Simulation summary

Within harmonic transition-state theory on rev-vdW-DF2, the reaction SiH3I* → SiH2I* + H* on Ni-terminated δ-Ni2Si(100) (axes b < a < c) (remark: this method missed its lab check on barriers; a pose with a barely broken bond is lower; it probably has a faster way to split) is found to have a log10 of the backward rate constant in site⁻¹ s⁻¹ at 300 °C and unit coverages of 10.5.
The band of the symmetric N-H stretch of NH2 bonded to Si (the higher in wavenumber of 2 such; one mode per cell) at the reacting site after the step N-H* + MoO2Cl2 → N-MoO2Cl* + HCl on NH$_{2}$/H-terminated Si(100)-(2×1) (one of each per dimer, all NH$_{2}$ on the same side of the dimer row) (1.2 nm² supercell) was studied in DFT (PBEsol) (remark: the product may have lower forms), where its bond length averaged over the stretching bonds equals 1.021 Å.
the reaction H$_{2}$O* + I* → HI* + OH* on Si-terminated tetragonal MoSi$_{2}$(112) was studied in RPBE//rev-vdW-DF2 (remark: not checked against measurements), where its reaction energy at infinite separation of the adsorbed species equals 0.39 eV.
adsorbed methanol (MeOH) on the bare (10-10) facet of GaN (associative (non-dissociative) adsorption at 1.01 nm⁻²) was studied in HSE06-D3//r2SCAN+rVV10 (remark: not checked against measurements; at best metastable, as a reacted form is lower in r2SCAN+rVV10), where its adsorption energy (negative if bound) equals -1.18 eV.
the gas-phase conversion of BCl$_{3}$ to BCl$_{2}$SiH$_{3}$ via silylation by SiH$_{4}$ with release of HCl was studied in ωB97X-D3(BJ), where its d(B–Si) of the new bond in the first product equals 2.02 Å, its B-Si Mayer BO (bond formed, product 1) equals 0.96, its Hirshfeld charge q(B) in the first product equals 0.07 e, its new H–Cl bond length in the second product equals 1.28 Å and its MBO(H–Cl) for the new bond in the second product equals 0.99.
Pt substituting for Cu at an extrinsic stacking fault (ESF) on (111) in Cu (copper) in Fm-3m, No. 225 was studied in r2SCAN meta-GGA (remark: not checked against measurements), where its E$_{seg}$ at the site nearest the fault plane, negative for binding equals 0.012 eV and its E$_{seg}$ at the most stable site near the fault, negative for binding equals 0.001 eV.
Within rev-vdW-DF2//r2SCAN+rVV10, the reaction O-H* + Si2H6 → O-SiH3* + SiH4 on a-Si$_{2}$N$_{2}$O surface with 1.7 NH$_{2}$ nm⁻², 3.4 OH nm⁻² and 3.4 NH nm⁻² (1.18 nm² surface unit cell) (remark: not checked against measurements; its edge-sharing tetrahedra may be unusually reactive; one patch of a glass that a learned potential made; the slab has a lower form) is found to have a ΔE, separated reactants → adsorbed products of -1.17 eV, an E(separated products) − E(separated reactants) of -0.95 eV and a byproduct desorption energy, E$_{des}$ of 0.22 eV.
the reactant complex of the gas-phase ligand exchange Ir(CH2CHCHCH2)Cp + AlH3 → IrH(CH2CHCHCH2) + AlH2Cp (spin-zero state) was studied in r2SCAN-D4//ωB97X-D3(BJ) (remark: not checked against measurements), where its relative enthalpy ΔH at 298 K (isolated reactants taken as zero) equals -85.4 kJ mol⁻¹.
Within DFT (PBEsol), L21 SnCuRh$_{2}$ (remark: not checked against measurements) is found to have a ρλ at constant λ of 13.5 ×10⁻¹⁶ Ω m².
Within rev-vdW-DF2, BCl$_{2}$ on the (211) surface of rhodium (remark: some starts fell apart, so it may be short-lived) is found to have a Bader net charge Q$_{ads}$ of -0.16 e, a ΔWF on adsorption, 1.07 nm² per adsorbate of -0.06 eV and a highest harmonic vibrational frequency of the adsorbate of 614 1/cm.
Within harmonic transition-state theory on RPBE//rev-vdW-DF2, the reaction Al(dmap)(CH3)* → Al(dmap)* + CH3* on Al-terminated θ-CuAl2(001) (dmap: 1-dimethylamino-2-propoxide) is found to have a log10 k$_{fwd}$ (s⁻¹) at 200 °C of 4.9, a log10 k$_{fwd}$ (s⁻¹) at 300 °C of 6.1, a log10 k$_{fwd}$ (s⁻¹) at 400 °C of 7.0 and a log10 of the backward rate constant in site⁻¹ s⁻¹ at 300 °C and unit coverages of 7.3.
wurtzite AlN with Zn on 8.33% of the cation sites and Ti on 8.33% of the cation sites ((0001) film at -2% biaxial strain, one quasi-random Al40Zn4Ti4N48 cell, single domain) was studied in r2SCAN meta-GGA (remark: not checked against measurements), where its stiffness tensor element c$_{11}$ equals 404 GPa, its stiffness tensor element c$_{12}$ equals 168 GPa, its stiffness tensor element c$_{13}$ equals 119 GPa, its stiffness tensor element c$_{33}$ equals 387 GPa and its stiffness tensor element c$_{44}$ equals 101 GPa.
the dissociation of adsorbed CH$_{2}$NH into adsorbed CHNH and H on Mo(110) was studied in RPBE//rev-vdW-DF2 (remark: not checked against measurements), where its reaction energy at infinite separation of the adsorbed species equals -0.58 eV.
Within PBEsol ΔSCF on r2SCAN+rVV10 geometries, a surface O atom (bonded to H and Si, and to Hf of the adsorbate; level with the adsorbate-free surface's top heavy atom) beside the adsorbed product of the step O-HfBr3* + H2O → O-HfBr2(OH)* + HBr (earlier: HfBr4 binds at O-H and loses Br as HBr) on α-cristobalite SiO$_{2}$(101) with 4.9 Q³ silanols/nm² (surface concentration Γ = 0.61 nm⁻²) (remark: its lab check passed, but had no case like this; the product may have lower forms) is found to have an O 1s core-level binding energy (CLBE, from the surface's pre-adsorption vacuum level, aligned to one measured peak) of 539.08 eV and a ΔBE(O 1s) vs. the substrate peak of 1.14 eV.
the gas-phase reaction Zn(N(CH3)2)(C2H5) → ZnH(C2H5) + CH3NCH2 was studied in PBE0-D3(BJ), where its abs(ν$_{imag}$) at the TS equals 647 1/cm, its C–H distance in the transition state, breaking bond equals 1.614 Å, its Zn–N distance in the transition state, breaking bond equals 2.086 Å and its Zn-H bond length in the transition state (forming bond) equals 1.68 Å.
Randomly placed Ta vacancies in TaN in Fm-3m (2.9 per 100 lattice sites, or 6% of the Ta sites) was studied in DFT (PBEsol) (remark: the perfect host distorts too), where its density ρ equals 14.8 g/cm3 and its volume dilatation referred to a perfect lattice of as many sites (uncertain by no less than 0.5 percentage points) equals -1.2 %.
Within HSE06 on r2SCAN geometries, a Zn atom (bonded to 4 O; 3.98 Å from the defect) at an O vacancy holding two H (charge +2; as one H on metal and a hydroxyl; the missing O was bonded to 2 In and 2 Zn; nearest metals Zn at 2.0 Å, In at 2.1 Å, In at 2.6 Å, Zn at 3.0 Å and Zn at 3.0 Å) in amorphous indium zinc oxide with an atomic In:Zn ratio of 1:2 (remark: such values missed their lab check; a learned potential made the glass) is found to have a ⁶⁷Zn quadrupole coupling constant (C_Q) of 25.7 MHz.
ZrMoGe (zirconium molybdenum germanide) in Pnma, No. 62 (relaxed using the r2SCAN functional, b the shortest axis and c the longest) was studied in LAK, where its a-axis ρ₀λ figure of merit in the constant-mean-free-path approximation equals 19.3 ×10⁻¹⁶ Ω m², its ρ₀λ product along b (constant mean free path approximation) equals 32.4 ×10⁻¹⁶ Ω m², its (ρ₀λ)_c, constant mean free path equals 22.3 ×10⁻¹⁶ Ω m² and its ρ$_{0λ}$ from the directionally averaged conductivity in the constant-mean-free-path approximation equals 23.5 ×10⁻¹⁶ Ω m².
The reaction O-H* + Ru(EtCp)(NC4H4) → O-Ru(EtCp)* + pyrrole (Ru(EtCp)(NC4H4) = (ethylcyclopentadienyl)(pyrrolyl)ruthenium) on Cu$_{2}$O(100) slab with 5.6 bridge-bonded OH per nm² (native Cu oxide model) (1.43 nm² surface unit cell) was studied in r2SCAN+rVV10, where its newly formed Ru-O bond length in the product equals 1.97 Å.
Within scalar-relativistic ωB97M-V, a neutral Al atom interacting with a neutral Ir atom in vacuum (pair energy minus the sum of the isolated-atom energies, lowest state found) (remark: not checked against measurements; lacks spin-orbit coupling, which matters here) is found to have an interaction potential at an internuclear distance of 1.5 Å of 8.874 eV, an interaction potential at an internuclear distance of 1.6 Å of 4.284 eV, an interaction potential at an internuclear distance of 1.8 Å of -0.843 eV and an interaction potential at an internuclear distance of 2 Å of -2.810 eV.
the rutile polymorph of TiO$_{2}$ ((101) epilayer on RuO$_{2}$ with no strain relaxation, P21/c structure, axes of the rutile prototype) was studied in DFT-LDA (remark: the same calculation in PBEsol on the r2SCAN+rVV10 structure missed its lab check), where its a-axis high-frequency permittivity ε$_{∞}$ equals 7.65, its ε$_{∞}$ (E ∥ b) equals 7.40 and its ε$_{∞}$ along c equals 8.80.
Within LAK on r2SCAN geometries, an In atom (bonded to 4 O and 1 H; to 5 O without the defect; 1.78 Å from the defect) at an O vacancy holding one H (charge -1; as H on metal; the missing O was bonded to 1 Ga and 2 Zn; nearest metals Zn at 1.3 Å, Zn at 1.6 Å, Ga at 1.7 Å, In at 3.1 Å and Zn at 3.5 Å) in low-density a-InGaZnO$_{4}$ model with ρ = 5.24 g·cm⁻³ (remark: such values missed their lab check, which had only other elements; a learned potential made the glass; metals trap two of the electrons, and in HSE06 such forms are almost never as stable as charge +1; the sign means little, as η is near 1) is found to have a ¹¹⁵In C_Q of 206 MHz.
the gas-phase dissociative electron attachment e⁻ + SnMe3(OSiH3) → SnMe2(OSiH3) + CH3⁻ was studied in B2GP-PLYP-D3(BJ)//ωB97X-D3(BJ) (remark: not checked against measurements), where its E$_{th}$ (thermochemical, 0 K) equals 2.94 eV.
Within a mean-field microkinetic model on optB88-vdW//rev-vdW-DF2 (worse than guessing on published processes), thermally driven ALD of NiSi$_{2}$ on (111)-oriented, Si-terminated NiSi$_{2}$ with the pulse sequence Ni(MeNC(Me)NMe)2 → SiH$_{2}$I$_{2}$ (doses: 10 Pa for 2 s then 100 Pa for 10 s, with 5 s purges, Me-amd: N,N'-dimethylacetamidinate) (remark: this model missed its lab check; growth from the precursor alone may be false; the precursor already loosens a ligand as it lands; the model has no sink for the precursor's carbon, so any that stays limits growth; saturation is unsure, as dense layers rebuild the surface; unlimited, CVD-like growth from an endless supply of gas, off the film's composition, with solid C favoured) is found to have a net growth per cycle (GPC) of Ni at 300 °C of 0.88 atoms/nm², a net growth per cycle (GPC) of Si at 300 °C of 0.013 atoms/nm², a net growth per cycle (GPC) of Ni at 400 °C of 3.6 atoms/nm² and a net growth per cycle (GPC) of Si at 400 °C of 0.21 atoms/nm².